Calculated properties

Calculations on LaSb2 (space group Cmce) with LAK (remark: doubtful) yield a density of states within about 0.4 eV of the Fermi level of 0.340 states/eV per atom.
With PW91, we obtain for Sn5Ge7 (space group P3, no. 143) (under +2.4% shear between [0001] and [11-20]) a density of states within about 0.4 eV of the Fermi level of 0.105 states/eV per atom.
With LDA, we obtain for Bi8Se3P (space group P3m1, no. 156) a density of states within about 0.4 eV of the Fermi level of 0.550 states/eV per atom.
Calculations on Hf3W3C5 (space group Cm, no. 8) (+1.5% biaxial strain parallel to (001), zero out-of-plane strain) with PBE yield a density of states within about 0.4 eV of the Fermi level of 0.371 states/eV per atom.
Calculations on bcc elemental tin with r2SCAN yield a density of states within about 0.4 eV of the Fermi level of 0.559 states/eV per atom.
Calculations on η-MgZn2 (space group P63/mmc) with PBE (remark: doubtful) yield a density of states within about 0.4 eV of the Fermi level of 0.279 states/eV per atom.
With PBE+D3(BJ), we obtain for W3SnSSe7 (space group P3m1, no. 156) (under biaxial strain of -0.8% in the (0001) plane) a density of states within about 0.4 eV of the Fermi level of 0.167 states/eV per atom, an energy relative to the unstrained cell of 1.607 meV/atom and a mean in-plane stress, positive in tension of -1.680 GPa.
Calculations on Co3NiSi8 (space group C2/m, no. 12) (uniaxial strain ε = -1% along [010]) with LDA yield a density of states within about 0.4 eV of the Fermi level of 0.281 states/eV per atom.
With PBE, we obtain for Mo3TaS8 (space group P-6m2, no. 187) (at the lattice parameters of Mo3VS8) (remark: doubtful) a density of states within about 0.4 eV of the Fermi level of 0.173 states/eV per atom.
Calculations on TiCrN2 (space group P2/m, no. 10) (under +1.5% shear between [001] and [010]) with PBEsol yield a density of states within about 0.4 eV of the Fermi level of 0.427 states/eV per atom, a spin polarisation near the Fermi level of 0.41 %, a largest spin moment on one atom of 2.210 μB, an energy relative to the unstrained cell of 1.291 meV/atom and a shear stress of 3.117 GPa.
With PBE, we obtain for Ru6Rh7Co (space group P3m1, no. 156) (under biaxial strain of -2% in the (0001) plane) a density of states within about 0.4 eV of the Fermi level of 1.176 states/eV per atom, a spin polarisation near the Fermi level of -0.66 %, a largest spin moment on one atom of 1.500 μB, an energy relative to the unstrained cell of 21.43 meV/atom and a mean in-plane stress, positive in tension of -12.62 GPa.
With PBEsol, we obtain for AgNbOH3 (space group P-1) a density of states within about 0.4 eV of the Fermi level of 0.280 states/eV per atom.
With r2SCAN, we obtain for Ta2NbN3 (space group P-62m, no. 189) (uniaxial strain ε = +3% along [0001]) a density of states within about 0.4 eV of the Fermi level of 0.107 states/eV per atom, an energy relative to the unstrained cell of 17.89 meV/atom and a uniaxial stress, positive in tension of 16.18 GPa.
Calculations on Mn (space group I4/mmm) with PBE yield a density of states within about 0.4 eV of the Fermi level of 1.253 states/eV per atom and a largest spin moment on one atom of 1.904 μB. As measured, Mn (γ) has an ordered moment of 2.3 μB (for Mn, antiferromagnetic state).
Calculations on Ta2W2S5Se3 (space group Cm, no. 8) (under biaxial strain of +1.5% in the (100) plane) with optB88-vdW yield a density of states within about 0.4 eV of the Fermi level of 0.398 states/eV per atom, an energy relative to the unstrained cell of 6.735 meV/atom and a mean in-plane stress, positive in tension of 3.476 GPa.
With r2SCAN, we obtain for Sr2Cu3InO7 (space group Pmmm, no. 47) (2 GPa) a density of states within about 0.4 eV of the Fermi level of 0.205 states/eV per atom.